We ran PBEsol+D3(BJ) on a (001)-oriented surface of calcium iodide CaI2 [No. 58] (6.8 Å film) and found that its calculated smallest direct gap is 3.376 eV.

We ran PET-OMAD-S (machine-learned potential) on a (100)-oriented surface of Hf4CN2 [No. 119] (9.0 Å film) and found that its surface energy per unit area is 1.62 J m⁻².

We ran PBE+U on a Pb_Cr center in copper chromium oxide CuCrO2 [No. 12] (1 in 8) and found that its net spin magnetisation per cell is 2 μB and its maximum local spin moment is 2.814 μB.

When the (11-20) surface of Pb2SSe [P3m1] (7.6 Å film) is calculated with HSE06@PBE, the ionization energy is 5.01 eV.

When a (100)-oriented surface of intermetallic PtHgPb4 [No. 97] (15.1 Å film) is calculated with DFT (PBE), the calculated band gap is 0.00 eV.

When a (110)-oriented surface of vanadium cobalt silicide VCoSi [No. 216] (11.5 Å film) is calculated with DFT (r2SCAN), the surface energy per unit area is 2.96 J m⁻².

We ran DFT (PBE) on a (010)-oriented surface of PtPdGeSi [No. 26] (18.5 Å film) and found that its surface energy per unit area is 1.63 J m⁻².

When a (11-20)-oriented surface of ilmenite KSbO3 (5.5 Å film) is calculated with MACE-MPA-0 (machine-learned potential), the surface energy per unit area is 0.55 J m⁻².

We ran DFT (PBE) on Cu substituting for Zn (site 3 of 3) in MgHg2Zn3S6 [Cm] (1 in 6) and found that its calculated largest eigenvalue gap in the neighborhood of the Fermi level is 0.765 eV and its calculated energy gap between occupied and unoccupied states is 0.000 eV.

We ran DFT-LDA on a (100) film of HfWNi4 (about 8 Å thick ({001} on the underlying tetragonal axes), with Fe for the outermost Ni) and found that its magnetic moment is 0.52 μ_B/atom.

We ran rSCAN on a neutral Sn_Te center (next to 5 Pb and 1 Sn) in lead tin telluride Pb4SnTe5 [No. 12] (30-atom cell, from the pure elements) (remark: doubtful: it includes the strain energy of another functional's geometry) and found that its defect formation enthalpy ΔH_f is 1.84 eV.

When the (100) surface of BaZnAsF [P4/nmm] (6.3 Å film) is calculated with DFT-LDA, the ionization energy is 3.69 eV.

We ran PBE+D3 on a (010)-oriented surface of In2GaPAs2 [No. 44] (6.2 Å film) and found that its calculated smallest direct gap is 0.819 eV.

When the (110) surface of Mo [Im-3m] (8.9 Å film) is calculated with DFT (PBE), the surface energy per unit area is 2.87 J m⁻². As measured, Mo (Im-3m) has a mean surface energy of 1.96 J/m² (at melting point).

We ran WC on a (10-10)-oriented surface of lonsdaleite Ge (10.4 Å film, hydrogen-capped) and found that its ionization energy is 4.24 eV.

We ran DFT-LDA on the niobium tungsten sulfide NbWS4 [No. 187] (remark: doubtful) and found that its density of states within about 0.4 eV of the Fermi energy is 0.360 states/eV per atom.

We ran DFT (PBEsol) on a (100)-oriented surface of Nb2AsP [No. 44] (10.0 Å film) and found that its vacuum work function is 4.62 eV.

We ran DFT (PBEsol) on a (100)-oriented surface of cadmium zinc selenide Cd2ZnSe3 [No. 119] (6.4 Å film) and found that its ionization energy is 5.64 eV.

We ran DFT (PBE) on a neutral V_Te center (site 3 of 3) in Hg4SeTe3 [No. 160] (32-atom cell) and found that its average outward displacement of the defect's nearest neighbors is 0.635 Å and its maximum host-atom displacement is 0.773 Å.

We ran TPSS on a (010)-oriented surface of barium cadmium antimonide Ba3Cd2Sb4 [No. 12] (9.9 Å film) (remark: doubtful) and found that its vacuum work function is 3.29 eV.

We ran DFT (r2SCAN) on HfCoNiSi2 [C2/m] and found that its density of states within about 0.2 eV of the Fermi energy is 0.619 states/eV per atom.

When the zirconium titanium tantalum nitride ZrTi2Ta2N5 [No. 71] is calculated with DFT (PBE), the E_form is -1.39 eV per atom.

We ran PBE+D3 on a Ga_Si center in GeSiO4 [No. 82] (under +2.25% of biaxial strain in the (001) plane, 1 in 4) and found that its net spin magnetisation per cell is 1 μB and its maximum local spin moment is 0.122 μB.

When a (110)-oriented surface of intermetallic YPtBi [No. 216] (11.9 Å film) is calculated with DFT (r2SCAN), the average nearest-neighbor distance is 2.824 Å, the z_max − z_min of the slab's atomic positions is 9.907 Å and the shortest interatomic distance d_min is 2.693 Å.